First-principles data

| crystal | case | method | remark | ε<sub>11</sub>^S (static, ⊥ c) | static dielectric constant along c at fixed strain |
|---|---|---|---|---|---|
| wurtzite GaN with Sc on 25% of the cation sites, with the dopants filling adjacent basal planes in turn | stress-free, Ga36Sc12N48 cell | r2SCAN+rVV10 | not checked against measurements | 10.73 | 11.38 |
| wurtzite AlN co-doped with Mg (8.33% of cation sites) and Ti (8.33% of cation sites) | (0001) film, +3% biaxial strain, one Al<sub>40</sub>Mg<sub>4</sub>Ti<sub>4</sub>N<sub>48</sub> SQS | r2SCAN meta-GGA | not checked against measurements | 9.20 | 12.16 |
| wurtzite AlN co-doped with Ga (4.17% of cation sites) and Lu (4.17% of cation sites) | cell and ions relaxed to zero stress, single Al<sub>44</sub>Ga<sub>2</sub>Lu<sub>2</sub>N<sub>48</sub> SQS cell | DFT (PBEsol) | - | 8.56 | 10.17 |
| wurtzite Al<sub>0.75</sub>Sc<sub>0.25</sub>N doped with 8.33% B on the cation sites | (0001) film, -3% biaxial strain, one Al<sub>32</sub>Sc<sub>12</sub>B<sub>4</sub>N<sub>48</sub> SQS | DFT-LDA | not checked against measurements | 10.82 | 11.68 |
| wurtzite GaN co-doped with Mg (8.33% of cation sites) and Ti (8.33% of cation sites) | (0001) film, -2% biaxial strain, one Ga<sub>40</sub>Mg<sub>4</sub>Ti<sub>4</sub>N<sub>48</sub> SQS | DFT (PBEsol) | not checked against measurements | 10.37 | 12.20 |
| w-AlN:In with In at 25% of cation sites, filling adjacent (0001) cation layers successively | unstrained Al<sub>36</sub>In<sub>12</sub>N<sub>48</sub> supercell | r2SCAN+rVV10 | - | 8.96 | 9.73 |
| wurtzite Ga<sub>0.75</sub>Sc<sub>0.25</sub>N doped with 8.33% Gd on the cation sites | cell and ions relaxed to zero stress, single Ga<sub>32</sub>Sc<sub>12</sub>Gd<sub>4</sub>N<sub>48</sub> SQS cell | r2SCAN+rVV10 | not checked against measurements | 11.03 | 14.01 |
| wurtzite AlN doped with 4.17% Sb on the cation sites | cell and ions relaxed to zero stress, single Al<sub>46</sub>Sb<sub>2</sub>N<sub>48</sub> SQS cell | r2SCAN+rVV10 | - | 8.45 | 10.95 |